compound, space group, method, remark, ΔE_mix vs. P42/mcm LaBiAl2O6 and P42/mcm ScBiAl2O6 [meV per atom]
LaScBi2Al4O12, P-42m, DFT (LDA), doubtful: it includes the strain energy of another functional's geometry, -1.535